Computed values

Task: estimate the rev-vdW-DF2 result for the band of the Si-Si stretch of SiH3 bonded to Si (mixed with the motion of the slab's own bonds; 2 modes per cell) at the reacting site after the step Si2H6(g) → SiH3* + SiH3* (at an adatom and the nearest rest atom (bare Si and bare Si)) on clean Si(111)-2×2 with adatoms (simulation cell of 1.5 nm²) (remark: not checked against measurements; the product may have lower forms; less sure, as it couples to atoms that were held).
Answer: infrared intensity (per cell, field normal to the surface) 4.2 km/mol

Task: estimate the optB88-vdW//rev-vdW-DF2 result for the H-transfer step from adsorbed CH₃C(CH₃)N to the Mo(111) surface, CH₃C(CH₃)N* → CH₃C(CH₂)N* + H* (remark: the same calculation in rev-vdW-DF2 missed its lab check).
Answer: activation barrier from the adsorbed reactant 0.45 eV

Q: What does HSE06-D3(BJ)//r2SCAN+rVV10 give for the reaction O-H* + AsH3 → O-AsH2* + H2 on amorphous Al₂O₃ with 7.2 OH per 100 Å² of surface (supercell area of 1.11 nm²) (remark: r2SCAN+rVV10 missed its lab check on barriers; a lower path may exist; one patch of a glass that a learned potential made; the slab has a lower form)?
A: The activation barrier (from the adsorbed state) is 2.08 eV and the transition-state energy (relative to the separated reactants) is 1.60 eV.

Task: estimate the r2SCAN on r2SCAN+rVV10 geometries result for a surface O atom (bonded to Ga, and to Si of the adsorbate; 0.2 Å below the adsorbate-free surface's top heavy atom) beside reacted SiH3(NiPr2) (split into C6H16NSi (on Ga and O) and H (on Zn)) on bare amorphous InGaZnO4 (coverage 0.86 per nm²) (remark: one small patch, and a learned potential made the glass; other products may be lower).
Answer: Bader charge of O (ground state) -1.48 e and Bader charge of O (with the core hole, counting its charge) -0.84 e

Q: What does rev-vdW-DF2 give for cyclo-[C(C(CH₃)₂)CH(O)CHC(CH₂)CHCH] on Ru(0001) (remark: this method missed its lab check)?
A: The formation energy (against CH4(g), H2O(g) and H2(g)) is 7.23 eV.

Task: estimate the HSE06 on r2SCAN geometries result for an In atom (bonded to 5 O; 3.38 Å from the defect) at interstitial H (charge +1; as a hydroxyl; nearest metals Zn at 2.4 Å, In at 2.5 Å, Ga at 2.5 Å, Ga at 2.5 Å and Zn at 2.6 Å) in amorphous In-Ga-Zn oxide (In:Ga:Zn = 2:1:2) (remark: such values missed their lab check, which had only other elements; a learned potential made the glass).
Answer: quadrupole coupling C_Q of ¹¹⁵In -246 MHz

Q: What does HSE06 give for near-interface Ga_Hf in an a-HfO₂/a-InGaZn₄O₇ stack (distance to interface 1 = 0.7 Å, in a-HfO₂, O coordination number 5) (remark: one site in one model; a metastable level; the glass itself may hold the carrier; this method missed its lab check)?
A: The transition level above valence band of amorphous InGaZn4O7 (+1/0) is 1.50 eV, the transition level below conduction band of amorphous InGaZn4O7 (+1/0) is 0.97 eV, the transition level above valence band of amorphous HfO2 (+1/0) is 1.22 eV and the transition level below conduction band of amorphous HfO2 (+1/0) is 4.33 eV.

Task: estimate the dielectric-dependent range-separated hybrid r2SCAN result for an isolated F adatom on a free-standing β-As monolayer (remark: such values missed their lab check).
Answer: transition level above valence band (0/-1) 1.75 eV, transition level below conduction band (0/-1) 1.33 eV and transition level relative to the vacuum level (0/-1) -4.54 eV

Task: estimate the r2SCAN+rVV10 result for wurtzite AlN with Ca on 16.7% of the cation sites and Ti on 16.7% of the cation sites ((0001) film at +2% biaxial strain, one quasi-random Al32Ca8Ti8N48 cell).
Answer: density 3.258 g/cm³, effective polar phonon frequency (perpendicular to c) 554 cm-1 and effective polar phonon frequency (along c) 487 cm-1

Q: What does RPBE ΔSCF on r2SCAN+rVV10 geometries give for an F atom (bonded to C) of intact adsorbed CF3COOH on pristine TiN(100) (adsorbed at an areal density of 0.86/nm²) (remark: its lab check passed, but had no case like this; at best metastable, as a reacted form is lower; the hole is probably overscreened in this small cell)?
A: The core-level F 1s binding energy (from the Fermi level, calibrated to one measured line) is 689.38 eV.

Task: estimate the r2SCAN+rVV10 result for adsorbed ReF₆ on bare Cu(111) (adsorbed without dissociation, 1.14/nm²).
Answer: net Bader charge on the adsorbate -1.02 e, work function change on adsorption 1.46 eV and magnitude of the adsorbate's Hirshfeld spin moment 2.18 μB

Task: estimate the PBEsol result for LuNiSi₂ in Cmcm, No. 63 (after r2SCAN structural relaxation, unit cell with a < c < b).
Answer: ballistic conductance per area (across the (001) plane) 0.593 ×10¹⁵ S/m², ballistic conductance per area (across the (100) plane) 0.575 ×10¹⁵ S/m², ballistic conductance per area (across the (010) plane) 0.450 ×10¹⁵ S/m², ballistic conductance per area (across the (110) plane) 0.574 ×10¹⁵ S/m², ballistic conductance per area (across the (101) plane) 0.576 ×10¹⁵ S/m² and ballistic conductance per area (across the (011) plane) 0.590 ×10¹⁵ S/m²

Q: What does r2SCAN give for a Si-on-O substitution in ferroelectric orthorhombic ZrO₂ (4a site, nearest neighbours 3 Zr + 1 O, d_avg = 2.23 Å)?
A: The Bader charge of the Si atom (defect charge +4) is 2.07 e, the Bader charge of the Si atom (defect charge +2) is 0.76 e, the Bader charge of the Si atom (defect charge +1) is 0.48 e, the Bader charge of the Si atom (defect charge 0) is -0.17 e and the Bader charge of the Si atom (defect charge -2) is -1.15 e.

Task: estimate the r2SCAN+rVV10 result for a C atom (in C2H6Al; bonded to 3 H and Al; one of 2 alike) of reacted AlMe3 (split into C2H6Al (on O) and CH3 (on Si)) on amorphous SiO2 with 4.1 OH per nm² (coverage 0.69 per nm²) (remark: one small patch, and a learned potential made the glass; the surface is metastable, as it has a lower form; other products may be lower).
Answer: shortest bond length C-H 1.09 Å, longest bond length C-H 1.10 Å, bond length C-Al 1.96 Å and height above the adsorbate-free surface's top heavy atom 0.5 Å

Q: What does LC-ωPBE-D3(BJ)/SMD//B3LYP-D4 with no outer waters give for the aqueous conversion of [LaF3(OH)(H2O)3]⁻ (distorted capped trigonal prismatic, singlet) to [LaF3(OH)(H2O)]⁻ (trigonal bipyramidal, singlet) (any H2O consumed or released counted as liquid water) (remark: not checked against measurements)?
A: The standard Gibbs energy change at 25 °C is -22.4 kJ/mol.

Q: What does LAK on r2SCAN geometries give for an In atom (bonded to 5 O; to 6 O without the defect; 2.80 Å from the defect) at an O vacancy (charge +2; the missing O was bonded to 4 In and 1 Zn; nearest metals Zn at 2.2 Å, In at 2.5 Å, In at 2.6 Å, In at 2.7 Å and In at 2.8 Å) in non-crystalline In-Zn oxide of metal composition In:Zn = 5:1 (remark: such values missed their lab check, which had only other elements; a learned potential made the glass; the sign means little, as η is near 1)?
A: The quadrupole coupling C_Q of ¹¹⁵In is 200 MHz.